ZnGeHfSnO6 (R3)
functional: DFT (PBEsol)
hole effective mass (harmonic mean over directions): 2.426 m_0
ω<sub>max</sub>(Γ) of the simulation cell: 734.1 cm-1

CsRbAgInCl6 (F-43m)
functional: revPBE
remark: doubtful
hole effective mass (harmonic mean over directions): 0.798 m_0

HfGeO<sub>4</sub> (P2<sub>1</sub>/c, #14)
functional: DFT-LDA
hole effective mass (harmonic mean over directions): 1.815 m_0

GeSb<sub>2</sub>SeTe<sub>3</sub> (R3m, #160)
functional: r2SCAN meta-GGA
hole effective mass (harmonic mean over directions): 0.098 m_0

SnGeBi<sub>4</sub>Te<sub>8</sub> (C2/m, #12)
functional: rev-vdW-DF2
hole effective mass (harmonic mean over directions): 0.084 m_0

Sb<sub>2</sub>STe<sub>2</sub> (R3m, #160)
functional: PBE+D3(BJ)
hole effective mass (harmonic mean over directions): 0.181 m_0
polycrystalline shear modulus in the Voigt-Reuss-Hill approximation: 25.27 GPa
E<sub>Hill</sub>: 63.02 GPa
elastic constant C<sub>11</sub>: 85.45 GPa
elastic constant C<sub>12</sub>: 26.42 GPa

InAlO<sub>3</sub> (R3c, #161)
functional: DFT (PBE)
remark: doubtful
hole effective mass (harmonic mean over directions): 2.648 m_0

MgSn<sub>3</sub>O<sub>4</sub> (Amm2, #38)
functional: LAK
hole effective mass (harmonic mean over directions): 0.802 m_0

Ti<sub>4</sub>Pt<sub>4</sub>SnPb<sub>3</sub> (P-43m, #215)
functional: DFT (PBE)
hole effective mass (harmonic mean over directions): 0.676 m_0

Y<sub>2</sub>Sc<sub>3</sub>InN<sub>6</sub> (Cm, #8)
functional: DFT (PBEsol)
hole effective mass (harmonic mean over directions): 0.547 m_0

In<sub>3</sub>Ga<sub>3</sub>S<sub>2</sub>Se<sub>4</sub> (Cm, #8)
functional: PBEsol+D3(BJ)
hole effective mass (harmonic mean over directions): 0.179 m_0

Al<sub>6</sub>AsP<sub>2</sub>Sb<sub>3</sub> (P31m, #157)
functional: r2SCAN meta-GGA
hole effective mass (harmonic mean over directions): 0.278 m_0
polycrystalline shear modulus in the Voigt-Reuss-Hill approximation: 38.26 GPa
E<sub>Hill</sub>: 96.33 GPa
ω<sub>max</sub>(Γ) of the simulation cell: 410.1 cm-1
ΔH<sub>mix</sub> relative to Al<sub>2</sub>AsSb (P3m1) and Al<sub>2</sub>PSb (P3m1): -0.967 meV/atom

InTe (R3m)
functional: r²SCAN+D3(BJ)
hole effective mass (harmonic mean over directions): 0.185 m_0
observed: InTe (tetragonal, I4/mcm): hole mass = 0.26 m_e

Cs<sub>3</sub>P<sub>2</sub>Br<sub>9</sub> (P-3m1, #164)
functional: DFT (PBEsol)
hole effective mass (harmonic mean over directions): 1.014 m_0

Sc2BiSbSe4Te2 (Cm), sheet, 1 layer
functional: PBE+D3(BJ)
hole effective mass (harmonic mean over directions): 0.410 m_0

SrCaHfGeO<sub>6</sub> (F-43m, #216)
functional: DFT (PBEsol)
remark: doubtful
hole effective mass (harmonic mean over directions): 1.135 m_0

PbSiCS (R3m, #160), 2D sheet, number of layers: 1
functional: r2SCAN meta-GGA
hole effective mass (harmonic mean over directions): 0.454 m_0

Sc<sub>6</sub>In<sub>2</sub>GaN<sub>9</sub> (P-31m, #162)
functional: DFT (PBE)
remark: doubtful
hole effective mass (harmonic mean over directions): 0.417 m_0

ZnNi3TiSiO8 (R3m)
functional: DFT (PBEsol)
hole effective mass (harmonic mean over directions): 1.555 m_0
polycrystalline shear modulus in the Voigt-Reuss-Hill approximation: 67.59 GPa
E<sub>Hill</sub>: 182.5 GPa
ω<sub>max</sub>(Γ) of the simulation cell: 761.5 cm-1
largest atomic spin magnetic moment: 1.514 μB
ΔH<sub>mix</sub> relative to Ni<sub>4</sub>TiSiO<sub>8</sub> (F-43m) and Zn<sub>4</sub>TiSiO<sub>8</sub> (F-43m): 0.793 meV/atom

SnSb<sub>2</sub>Te<sub>4</sub> (R-3m, #166), 2D sheet, number of layers: 1
functional: r²SCAN+rVV10
hole effective mass (harmonic mean over directions): 0.162 m_0

NaLiSe (F-43m, #216)
functional: DFT (PBE)
hole effective mass (harmonic mean over directions): 0.710 m_0
polycrystalline shear modulus in the Voigt-Reuss-Hill approximation: 11.45 GPa
E<sub>Hill</sub>: 30.21 GPa
elastic constant C<sub>11</sub>: 52.29 GPa
elastic constant C<sub>12</sub>: 15.56 GPa

LuAlO<sub>3</sub> (R32, #155)
functional: DFT-LDA
hole effective mass (harmonic mean over directions): 1.609 m_0

CsTlP<sub>2</sub>S<sub>6</sub> (Imm2, #44)
functional: DFT (PBEsol)
remark: doubtful
hole effective mass (harmonic mean over directions): 1.326 m_0
Poisson's ratio ν<sub>H</sub> in the Hill approximation: 0.298

Ta<sub>2</sub>NbVO<sub>10</sub> (Pm, #6)
functional: revPBE
hole effective mass (harmonic mean over directions): 1.888 m_0